Calculated properties

## gas-phase abstraction Mo((CH3)3CN)2Cl2 + SiH3 → Mo((CH3)3CN)2Cl + SiH3Cl
PBE0-D3(BJ)//ωB97X-D3(BJ) results
remark: the same calculation in ωB97M-V missed its lab check on activation energies; the saddle lies below the separated products
enthalpy barrier at 298 K with respect to the free reactants on the doublet potential energy surface: -41.3 kJ/mol

## the gas-phase protolysis TaH2(CH3O)Cp2 + CH3OH → TaH(CH3O)2Cp2 + H2
ωB97M-V//ωB97X-D3(BJ) results
remark: this method missed its lab check on activation energies; part of the path wasn't followed, so the barrier may be higher
singlet TS enthalpy relative to isolated reactants (T = 298 K): 85.5 kJ/mol

## the gas-phase ligand exchange SiH(OCH3)3 + BH3 → SiH2(OCH3)2 + BH2OCH3
r2SCAN-D4//ωB97X-D3(BJ) results
remark: not checked against measurements
singlet TS enthalpy relative to isolated reactants (T = 298 K): -17.4 kJ/mol

## vapor-phase addition of CH$_{3}$OH to the molybdenum complex Mo((CH$_{3}$)$_{3}$CN)2(N(CH$_{3}$)$_{2}$)2 to form Mo((CH$_{3}$)$_{3}$CNH)((CH$_{3}$)$_{3}$CN)(N(CH$_{3}$)$_{2}$)2(CH$_{3}$O)
ωB97M-V//ωB97X-D3(BJ) results
remark: not checked against measurements
singlet TS enthalpy relative to isolated reactants (T = 298 K): 42.0 kJ/mol

## gas-phase reaction GeH$_{4}$ + H$_{2}$O$_{2}$ → GeH$_{3}$OOH + H$_{2}$
ωB97M-V//ωB97X-D3(BJ) results
remark: this method missed its lab check on activation energies
singlet TS enthalpy relative to isolated reactants (T = 298 K): 176.2 kJ/mol

## gas-phase protolysis Ta((CH3)3CN)(N(CH3)2)3 + CH3CH(CH3)OH → Ta(CH3CH(CH3)O)((CH3)3CN)(N(CH3)2)2 + HN(CH3)2
PBE0-D3(BJ)//ωB97X-D3(BJ) results
remark: the same calculation in ωB97M-V missed its lab check on activation energies
singlet TS enthalpy relative to isolated reactants (T = 298 K): -31.9 kJ/mol

## the gas-phase oxidative addition Ir(Me-amd)(CO) + CH3OH → IrH(Me-amd)(CH3O)(CO), Me-amd: N,N'-dimethylacetamidinate
r2SCAN-D4//ωB97X-D3(BJ) results
remark: the same calculation in ωB97M-V missed its lab check on activation energies
singlet TS enthalpy relative to isolated reactants (T = 298 K): -73.0 kJ/mol

## gas-phase ligand exchange PtH2(MeCp)(CH3) + BH3 → PtH3(MeCp) + BH2CH3
ωB97M-V//ωB97X-D3(BJ) results
remark: not checked against measurements
singlet TS enthalpy relative to isolated reactants (T = 298 K): 65.8 kJ/mol

## the gas-phase oxidative addition RhH(CO)3 + Si2H6 → RhH(SiH3)2(CO)3
PW6B95-D3(BJ)//ωB97X-D3(BJ) results
remark: the same calculation in ωB97M-V missed its lab check on activation energies
singlet TS enthalpy relative to isolated reactants (T = 298 K): 16.0 kJ/mol

## the gas-phase protolysis RuOF4 + HI → RuOF3I + HF
CCSD(T)//ωB97X-D3(BJ) results
remark: the same calculation in ωB97M-V missed its lab check on activation energies; part of the path wasn't followed, so the barrier may be higher; its basis overbinds saddles with such heavy atoms, so the barrier is probably too low
singlet TS enthalpy relative to isolated reactants (T = 298 K): 32.3 kJ/mol

## metathesis reaction WHCl$_{4}$ + SiH$_{4}$ → WH$_{2}$Cl$_{3}$ + SiH$_{3}$Cl in the gas phase
ωB97M-V//ωB97X-D3(BJ) (ωB97X-V for some structures) results
remark: not checked against measurements; strong spin-orbit coupling is left out
enthalpy barrier at 298 K with respect to the free reactants on the doublet potential energy surface: 37.6 kJ/mol

## the gas-phase protolysis Al(CH3)2Cl + CH3CH(CH3)OH → Al(CH3CH(CH3)O)(CH3)Cl + CH4
r2SCAN-D4//ωB97X-D3(BJ) results
remark: the same calculation in ωB97M-V missed its lab check on activation energies
singlet TS enthalpy relative to isolated reactants (T = 298 K): -44.8 kJ/mol

## gas-phase ligand exchange MoCp2Cl2 + BH3 → MoHCp2Cl + BH2Cl
PW6B95-D3(BJ)//ωB97X-D3(BJ) results
remark: not checked against measurements
singlet TS enthalpy relative to isolated reactants (T = 298 K): 34.6 kJ/mol

## homogeneous gas reaction Si(OCH$_{3}$)$_{4}$ + OH → Si(OCH$_{2}$)(OCH$_{3}$)$_{3}$ + H$_{2}$O (abstraction route)
r2SCAN-D4//ωB97X-D3(BJ) results
remark: the same calculation in ωB97M-V missed its lab check on activation energies
enthalpy barrier at 298 K with respect to the free reactants on the doublet potential energy surface: -43.3 kJ/mol

## gas-phase reaction CF2C(OH)CHC(CF3)OH → CF2CCHC(CF3)O + H2O
r2SCAN+rVV10//PBE0-D3(BJ) results
remark: the same calculation in ωB97M-V missed its lab check on main-group barriers
enthalpy of activation at 298 K for a single step: 166.2 kJ/mol

## gas-phase silylation MoHCp(CO)3 + SiH4 → MoH(SiH3)(CO)3 + CpH
PW6B95-D3(BJ)//ωB97X-D3(BJ) results
remark: not checked against measurements; the saddle lies below the separated products; a lower saddle may exist
singlet TS enthalpy relative to isolated reactants (T = 298 K): 204.2 kJ/mol

## gas-phase reaction HfI$_{4}$ + H$_{2}$O$_{2}$ → Hf(OOH)I$_{3}$ + HI
PW6B95-D3(BJ)//ωB97X-D3(BJ) results
remark: the same calculation in ωB97M-V missed its lab check on activation energies
singlet TS enthalpy relative to isolated reactants (T = 298 K): 2.4 kJ/mol

## gas-phase reaction MoH2Cp2 + Si(OOH)(OSiH3)3 → MoH(OOSi(OSiH3)3)Cp2 + H2, second reactant: a molecular model of a hydroperoxide; surface modeled: silica
r2SCAN-D4//ωB97X-D3(BJ) results
remark: not checked against measurements; another of the model's groups binds in the highest saddle, which may lie too low
singlet TS enthalpy relative to isolated reactants (T = 298 K): 113.3 kJ/mol

## gas-phase reaction InHF$_{2}$ + H$_{2}$ → InH$_{2}$F + HF
r2SCAN-D4//ωB97X-D3(BJ) results
remark: the same calculation in ωB97M-V missed its lab check on activation energies
singlet TS enthalpy relative to isolated reactants (T = 298 K): 66.8 kJ/mol

## gas-phase abstraction Cu(N,N'-diisopropylacetamidinate) + O → Cu(CH$_{3}$CH(CH$_{3}$)NC(CH$_{2}$)NCH(CH$_{3}$)CH$_{3}$) + OH, iPr-amd: N,N'-diisopropylacetamidinate
PW6B95-D3(BJ)//ωB97X-D3(BJ) results
remark: the same calculation in ωB97M-V missed its lab check on activation energies; the saddle lies below the separated products
activation enthalpy at 298 K relative to the separated reactants on the triplet surface: -130.0 kJ/mol

## the gas-phase protolysis WF6 + CH3CH2OH → W(CH3CH2O)F5 + HF
PW6B95-D3(BJ)//ωB97X-D3(BJ) results
remark: the same calculation in ωB97M-V missed its lab check on activation energies
singlet TS enthalpy relative to isolated reactants (T = 298 K): 48.3 kJ/mol

## gas-phase oxidative addition Mo(EtCp)2 + NH3 → MoH(EtCp)2(NH2)
PW6B95-D3(BJ)//ωB97X-D3(BJ) results
remark: the same calculation in ωB97M-V missed its lab check on activation energies
activation enthalpy at 298 K relative to the separated reactants on the triplet surface: 152.4 kJ/mol

## metathesis reaction WOCl$_{4}$ + GeH$_{4}$ → WH(O)Cl$_{3}$ + GeH$_{3}$Cl in the gas phase
CCSD(T)//ωB97X-D3(BJ) results
remark: not checked against measurements; part of the path wasn't followed, so the barrier may be higher; its basis overbinds saddles with such heavy atoms, so the barrier is probably too low
singlet TS enthalpy relative to isolated reactants (T = 298 K): 89.3 kJ/mol

## gas-phase reaction of Ir(C$_{2}$H$_{4}$)(acac) with CH$_{3}$OH to give IrH(C$_{2}$H$_{4}$)(CH$_{3}$O)(acac), acac: acetylacetonate
PBE0-D3(BJ)//ωB97X-D3(BJ) results
remark: the same calculation in ωB97M-V missed its lab check on activation energies
singlet TS enthalpy relative to isolated reactants (T = 298 K): -55.9 kJ/mol